Simulation summary

With transition-state theory on rev-vdW-DF2 with r²SCAN+rVV10's prefactor, we obtain for one Na atom adsorbed on Si(111) with each topmost Si atom capped by a single Cl (remark: the same calculation in r2SCAN+rVV10 missed its lab check on barriers) an adatom hop rate per path along the easy diffusion direction at 25 °C of 1.1e+10 s⁻¹, an adatom hop rate per path along the easy diffusion direction at 100 °C of 3.6e+10 s⁻¹ and an adatom hop rate per path along the easy diffusion direction at 250 °C of 1.4e+11 s⁻¹.

Calculations on substitutional molybdenum on the carbon site (MoC) in Si2CN4 (space group Aea2, No. 41) with r²SCAN with HSE06 band edges (remark: a further charge may be stable) yield a maximum stable charge state of 2 e.

Calculations on a defect pair of nitrogen at an interstitial site and substitutional zirconium on the hafnium site (N_i–Zr_Hf) in monoclinic HfO2 (space group P2_1/c, No. 14) (charge +2, spin 1/2, about C1 symmetry, nucleus: N with 2 O at 1.35 to 1.36 Å, 1 Zr at 2.40 Å and 3 Hf at 2.59 to 2.93 Å, part of the defect and with the most spin) with PBEsol on HSE06 geometries yield an isotropic hyperfine parameter A_iso of ¹⁴N of 26.4 MHz, a dipolar hyperfine coupling T of ¹⁴N (A∥ = A_iso + 2T) of 37.6 MHz, an e²Qq/h (¹⁴N) of 5.04 MHz and a net spin within the atom's Voronoi cell of 0.607 electrons.

Calculations on Be-substituted ZnO in the layered hexagonal phase, kept flat, with Be at 25% cation-site occupancy (epitaxially strained to the (0001) plane of the wurtzite phase at +2% biaxial strain, single Zn36Be12O48 SQS) with r2SCAN (remark: not checked against measurements) yield a lattice parameter a of 3.159 Å and a unit-cell dimension along the c axis of 4.846 Å.

Calculations on a surface Co atom (bonded to H and 9 Co; level with the adsorbate-free surface's top heavy atom; one of 2 alike) beside the adsorbed product of the step AlHMe2 → AlMe2* + H* on clean (0001) surface of cobalt (adsorbate coverage of 1.19 per nm²) with r²SCAN ΔSCF on r²SCAN+rVV10 geometries (remark: its lab check passed, but had no case like this; the product may have lower forms; about the mean of a spin-split line) yield a binding energy offset of the cobalt 2p3/2 photoemission peak from the substrate's own peak of -0.05 eV, an initial-state part of BE(Co 2p3/2) − BE(substrate Co 2p3/2) of -0.08 eV and a final-state relaxation term in BE(Co 2p3/2) − BE(substrate Co 2p3/2) of 0.03 eV.

Calculations on Cr at the Σ9 (114)[1-10] symmetric tilt grain boundary in bcc Mo (one solute atom per 0.84 nm²) with r2SCAN (remark: this method missed its lab check) yield a segregation energy at the most stable site, relative to a substitutional site in bulk Mo (negative = favorable segregation) of -0.73 eV.

With r2SCAN, we obtain for diffusion of the interstitial F along the Σ11 (113)[1-10] symmetric tilt grain boundary in fluorite NiSi2 (remark: not checked against measurements; some host atoms leave their sites in the lowest form) a point-defect segregation energy from bulk NiSi2 (negative if exothermic) of -2.49 eV.

Calculations on a C atom (in CH3; bonded to 3 H, and to Ru of the surface) of reacted Hf(MeCp)2Me(OMe) (split into C13H17HfO (on O) and CH3 (on Ru)) on Ru(0001) slab with an ordered (2×2) overlayer of O adatoms in threefold hcp positions (¼ monolayer) (adsorbate coverage of 0.57 per nm²) with RPBE ΔSCF on r²SCAN+rVV10 geometries (remark: its lab check passed, but had no case like this; other products may be lower) yield a C 1s binding energy (referenced to the Fermi level, calibrated to one measured line) of 282.67 eV.

Calculations on As on S's site at the intrinsic stacking fault on (111) in ZnS (space group F-43m) (charge -1) with r2SCAN (remark: not checked against measurements) yield a dopant segregation energy at the site closest to the fault plane, taken from the side of the polar fault with the lower dopant energy, negative values meaning segregation is favored of 0.023 eV and a dopant segregation energy at the most favorable site near the fault, taken from the side of the polar fault with the lower dopant energy, negative values meaning segregation is favored of 0.004 eV.

With HSE06 ΔSCF on r²SCAN+rVV10 geometries, we obtain for a C atom (bonded to 3 H and C; one of 2 alike) of intact adsorbed iPrOH on fluorinated anatase TiO2(101), with 5.2 terminal F and 5.2 bridging F per nm² (coverage 0.86 per nm²) (remark: its lab check passed, but had no case like this) a BE(C 1s) relative to E_vac of the surface prior to adsorption (single-line experimental calibration) of 291.12 eV.

With transition-state theory on r²SCAN+rVV10, we obtain for the etch step (*N)2(*NH)Si(CH3) + HCl(g) → (*N)2(*NH)SiCl + CH4(g) (HCl replacing CH3) on β-Si3N4(0001) with 6.0 NH2 and 6.0 NH per nm² (1.50 nm² cell) (remark: this method missed its lab check on barriers; a higher saddle may lie on the way; a proton is already shared or passed in the adsorbed state; the saddle may be that of another motion) a log10 of the forward rate constant (s⁻¹) at 25 °C, starting from the adsorbed reactant of -19.3, a log10 of the forward rate constant (s⁻¹) at 250 °C, starting from the adsorbed reactant of -4.8 and a log10 of the forward rate constant (s⁻¹) at 600 °C, starting from the adsorbed reactant of 2.9.

Calculations on substitutional bismuth on the titanium site (BiTi) in TiSi2 (space group Cmcm, No. 63) with r2SCAN (remark: not checked against measurements) yield a defect formation energy of dissolved Bi, chemical potentials fixed by bulk Bi and bulk Ti of 7.61 eV.

Calculations on γ-InSe (R3m) with Zn on 3.12% of the In sites (5.3×10²⁰ cm⁻³) (bulk layered crystal, periodic array of neutral dopants, site beside 3 Se and 1 In (in its layer's lower half, along z), at the undoped r2SCAN+rVV10 lattice, site symmetry 3m, no spin-orbit coupling) with r²SCAN on r²SCAN+rVV10 geometries (remark: not checked against measurements; another form is close in energy, and other methods may prefer it) yield a Fermi level position below the valence band maximum of the undoped host at the same hole concentration with a jellium background of 0.311 eV.

With HSE06 on r²SCAN geometries, we obtain for the oxygen recoil atom in InGaZnO4 (layered, Ga/Zn-ordered structure, axes b < a < c, bonded to 2 Ga and 2 Zn, 182-atom cell at 0 K, kicked about 3° off [-100], 58° from pointing at a bonded neighbour, on a line that passes 0.5 Å from the Ga atom 3.9 Å ahead, one trajectory after a recoil of 24.8 eV) (remark: not checked against measurements; may be off, as a trajectory didn't conserve energy well) a trajectory maximum of E_pot − E_pot(perfect crystal) of 19.34 eV.

With r²SCAN+rVV10//rev-vdW-DF2, we obtain for the reaction CoCp(CO)2* → CoCp(CO)* + CO* on Co/Si-terminated CoSi(100) precovered with 2.6 N(CH3)2 per nm² (A = 1.56 nm²) (remark: the same calculation in rev-vdW-DF2 missed its lab check on clean surfaces' barriers; no saddle, as the path falls straight to the products; the slab's lower magnetic state isn't used) an E_max of the proposed path vs. gas-phase reactant of -1.76 eV.

Calculations on an In atom (bonded to 5 O at 2.04 to 2.21 Å) in amorphous In-Zn oxide (In:Zn = 2:1) (defect-free, quenched sample 3) with r2SCAN (remark: such values missed their lab check, which had only other elements; a learned potential made the glass) yield an indium-115 quadrupolar coupling C_Q of 359 MHz and a quadrupolar asymmetry parameter ηQ of 0.31.